Task: estimate the r2SCAN+rVV10 result for CoTe3 (Pnnm, #58).
Answer: bulk elastic modulus 63 GPa

Task: estimate the r2SCAN meta-GGA result for LaMn2AsN (Cmcm, #63).
Answer: bulk elastic modulus 102 GPa

Task: estimate the r2SCAN meta-GGA result for Ti2TaCN2 (P4/nmm, #129).
Answer: bulk elastic modulus 308 GPa

Task: estimate the r2SCAN meta-GGA result for AgAuSe (C2/m, #12).
Answer: bulk elastic modulus 39 GPa

Task: estimate the r2SCAN+rVV10 result for CsC5 (C2/m, #12).
Answer: bulk elastic modulus 126 GPa

Task: estimate the r2SCAN+U result for InCrTeO6 (P-31c).
Answer: bulk elastic modulus 176 GPa

Q: What does r2SCAN meta-GGA give for NbPtAl (Imma)?
A: The bulk elastic modulus is 210 GPa.

Task: estimate the r2SCAN+rVV10 result for LiCuZn2Ga2Si6S6 (C2/m).
Answer: bulk elastic modulus 74 GPa

Task: estimate the r2SCAN meta-GGA result for RbBaZnIO6 (F-43m).
Answer: bulk elastic modulus 116 GPa

Task: estimate the r2SCAN meta-GGA result for MgHf3C2N2 (R-3m, #166).
Answer: bulk elastic modulus 215 GPa

Task: estimate the r2SCAN meta-GGA result for Y2CoOs3Si4 (C222).
Answer: bulk elastic modulus 170 GPa

Q: What does r2SCAN meta-GGA give for LaAl(BO3)2 (R-3)?
A: The bulk elastic modulus is 163 GPa.

Task: estimate the r2SCAN meta-GGA result for Ba3O2(SO4) (Cmc21, #36).
Answer: bulk elastic modulus 37 GPa

Q: What does r2SCAN meta-GGA give for KCo20As6 (P-3m1, #164)?
A: The bulk elastic modulus is 117 GPa.

Q: What does r2SCAN meta-GGA give for Mn3FeCo4 (P4/mmm, #123)?
A: The bulk elastic modulus is 205 GPa.

Task: estimate the r2SCAN+rVV10 result for Hf3Cu3Sn3Sb (R3c, #161).
Answer: bulk elastic modulus 121 GPa

Task: estimate the r2SCAN meta-GGA result for HfFeAl (Imma, #74).
Answer: bulk elastic modulus 136 GPa

Q: What does r2SCAN meta-GGA give for Hf2Co3Ni (R-3m, #166)?
A: The bulk elastic modulus is 177 GPa.

Q: What does r2SCAN+rVV10 give for RaAg2GeS4 (I222, #23)?
A: The bulk elastic modulus is 43 GPa.

Q: What does r2SCAN meta-GGA give for Ni3Pt13Cu2 (Cmmm, #65)?
A: The bulk elastic modulus is 246 GPa.

Experiment gives SnO2 (rutile, P42/mnm) a bulk modulus of 212.3 GPa.
Task: estimate the r2SCAN+rVV10 result for SnO2 (Pbcn).
Answer: bulk elastic modulus 199 GPa

Task: estimate the r2SCAN+U result for Ba2VF6 (P21/c, #14).
Answer: bulk elastic modulus 40 GPa

Task: estimate the r2SCAN meta-GGA result for Hf2InN (P63/mmc, #194).
Answer: bulk elastic modulus 156 GPa

Q: What does r2SCAN meta-GGA give for BaCa(O2)2 (C2/m)?
A: The bulk elastic modulus is 77 GPa.

Task: estimate the r2SCAN meta-GGA result for FeB3 (C2/m, #12).
Answer: bulk elastic modulus 259 GPa

Q: What does r2SCAN meta-GGA give for K6Li4Ba5Mg5H30 (P1)?
A: The bulk elastic modulus is 31 GPa.

Task: estimate the r2SCAN meta-GGA result for Ba3Ti14N21 (P3, #143).
Answer: bulk elastic modulus 148 GPa

Q: What does r2SCAN meta-GGA give for Ti7Al13 (P4/mmm, #123)?
A: The bulk elastic modulus is 115 GPa.

Task: estimate the r2SCAN meta-GGA result for CuAl3PN5 (C2221, #20).
Answer: bulk elastic modulus 218 GPa

Q: What does r2SCAN+rVV10 give for Cu12Cd6Sn5MoTe17Se6Br (P1, #1)?
A: The bulk elastic modulus is 49 GPa.

Task: estimate the r2SCAN+rVV10 result for KCu2GeSe4 (I-42m).
Answer: bulk elastic modulus 48 GPa

Q: What does r2SCAN meta-GGA give for Fe2Ge (P-3m1, #164)?
A: The bulk elastic modulus is 138 GPa.